## bare W(110) vs. a-SiO<sub>2</sub> (4.1 OH/nm²), initial uptake of HfCl4 after the inhibitor p-toluidine (100 Pa; a full layer wherever it stays), precursor pressure of 10 Pa
transition-state theory on r2SCAN+rVV10 (no better than guessing on published processes) results
remark: this method missed its lab check on sticking probabilities; first steps on ideal surfaces, not a film's selectivity; one patch of a glass that a learned potential made; the limits are for a further step that takes 1 s or no time; the slab has a lower form; this approach missed its lab check on selectivity
lower limit of the common logarithm of the W(110)-to-SiO<sub>2</sub> uptake-rate ratio at 150 °C: -9.4
lower limit of the common logarithm of the W(110)-to-SiO<sub>2</sub> uptake-rate ratio at 250 °C: -10.3
lower limit of the common logarithm of the W(110)-to-SiO<sub>2</sub> uptake-rate ratio at 350 °C: -9.4
orders of magnitude by which uptake on W(110) is faster than on SiO<sub>2</sub> at 150 °C, upper limit: 0.0
orders of magnitude by which uptake on W(110) is faster than on SiO<sub>2</sub> at 250 °C, upper limit: -3.9
orders of magnitude by which uptake on W(110) is faster than on SiO<sub>2</sub> at 350 °C, upper limit: -4.0